Simulation summary

formula	symmetry	system	functional	average outward displacement of the defect's nearest neighbors [Å]	maximum host-atom displacement Δr_max [Å]
orthorhombic ordered LaCl₁.₅I₁.₅	Amm2, orthorhombic	neutral La monovacancy (8-fold site), 24-atom cell	LDA	-0.042	1.540
orthorhombic ordered Hf₀.₅Zr₀.₅TaSi₂	Pmm2, orthorhombic	neutral Hf monovacancy, 32-atom cell	r²SCAN	-0.065	0.247
rhombohedral Al₄HfZrC₅	R3m, rhombohedral	neutral Al monovacancy (site 4 of 4), 33-atom cell	GGA-PBE	0.141	0.147
monoclinic ordered MgSi₀.₅Ge₀.₅O₃	Cm, monoclinic	neutral Mg monovacancy (6-fold site), 30-atom cell	GGA-PBE	0.017	0.204
vulcanite CuTe	Pmmn	neutral Te vacancy, 32-atom cell	r²SCAN+D3(BJ)	0.099	0.745
trigonal ordered Ga₀.₇₅Al₀.₂₅As	P3m1, trigonal	neutral As monovacancy (site 1 of 4), 32-atom cell	r²SCAN	-0.150	0.514
rhombohedral ordered Sn₀.₂Si₀.₈C	R3m, rhombohedral	neutral Si monovacancy (site 4 of 4), 40-atom cell	GGA-PBEsol	0.274	0.325
trigonal YScInN₃	P3m1, trigonal	neutral Sc-on-In antisite, 24-atom cell	GGA-PBE	-0.050	0.060
triclinic ordered Sc₀.₅In₀.₅N	P-1, triclinic	neutral Sc monovacancy (site 1 of 2), 24-atom cell	r²SCAN	0.148	0.164
monoclinic HfTa₂Nb₃N₆	Pm, monoclinic	neutral N monovacancy (next to 3 Nb and 3 Ta), 24-atom cell	GGA-PBEsol	0.001	0.052
tetragonal bismuth oxytelluride	I4/mmm, tetragonal	neutral Bi monovacancy, 25-atom cell	LDA	0.182	0.183
tetragonal PtCu₂	I4/mmm, tetragonal	neutral Pt monovacancy, 27-atom cell	r²SCAN	-0.075	0.287
SrBaNb2O6	Fm-3m	neutral Nb vacancy, 30-atom cell	GGA-PBE	0.178	0.511
α-plumbous oxide	P4/nmm, tetragonal	neutral O monovacancy, under -1.5% of biaxial strain in the (001) plane, 32-atom cell	rev-vdW-DF2	-0.069	0.074
trigonal NbW₂CN₂	P3m1, trigonal	neutral W monovacancy (next to 3 C and 3 N), 24-atom cell	GGA-PBE	0.062	0.091
Ge3Si3N8	Pm	neutral Si vacancy (site 3 of 3), 28-atom cell	GGA-PBEsol	0.084	0.208
monoclinic ordered Ge₀.₂₅Si₀.₇₅O₂	C2/m, monoclinic	neutral Si monovacancy (site 2 of 2), 36-atom cell	GGA-PBE	0.121	0.156
monoclinic GaAl₂As₃	C2/m, monoclinic	neutral As-on-Ga antisite, 30-atom cell	GGA-PBEsol	-0.003	0.035
TiZnTe4	P2/m	neutral Te vacancy (4-fold site), 24-atom cell	GGA-PBEsol	0.279	0.658
corundum-type chromic oxide	-	neutral Cr monovacancy, 40-atom cell	GGA-PBEsol	0.098	0.127
trigonal ordered Cd₀.₅Hg₀.₅Se₀.₅Te₀.₅	P3m1, trigonal	neutral Hg-on-Se antisite, 36-atom cell	GGA-PBEsol	0.208	0.506
ZrTiNbN3	Imm2	neutral Zr vacancy, 30-atom cell	GGA-PBEsol	0.019	0.175
inverse perovskite LiSrH3	Pm-3m	neutral Li vacancy, 40-atom cell	GGA-PBEsol	0.045	0.061
monoclinic ordered Sc₀.₅Al₀.₅N	C2/m, monoclinic	neutral N monovacancy (next to 4 Al and 2 Sc), 32-atom cell	GGA-PBEsol	0.062	0.097